Calculated properties

DFT-PBEsol run on Co₂NiSi₆ in #164, In atom occupying a Si lattice site (next to 1 Co and 3 Ni), 16.7% In finished: DOS within ~0.4 eV of EF = 0.324 states/eV per atom
DFT-r2SCAN run on defect chalcopyrite cadmium aluminum selenide in #82, neutral Al vacancy (site 1 of 2), 35-atom cell, from the pure elements finished: ΔEf = 4.66 eV
DFT-PBE run on KScSTe in #160 finished: computed lowest direct bandgap = 1.312 eV
DFT-PBEsol run on Sc₅InN₆ in #12, (100)-oriented surface, 14.3 Å film finished: mean nearest-neighbour (NN) spacing = 2.163 angstrom, slab thickness d between the centres of the outermost atoms = 12.79 angstrom, min. internuclear distance = 2.104 angstrom
DFT-PBE run on HfZrO₄ (hafnium zirconate) in #88, neutral Hf vacancy, 24-atom cell, from the pure elements (remark: doubtful: it includes the strain energy of another functional's geometry) finished: ΔEf = 16.38 eV
DFT-PBE run on InTaS2Se2 in P21/c (remark: doubtful: it includes the strain energy of another functional's geometry) finished: formation energy per atom = -0.45 eV/atom
CHGNet 0.3.0 (machine-learned potential) run on AlN (aluminium nitride), (112̄0)-oriented surface, 7.8 Å film finished: surface energy γ = 1.68 J/m²
DFT-PBEsol run on YSc₄N₅ in #87, (001)-oriented surface, 9.1 Å film finished: IP = 3.42 eV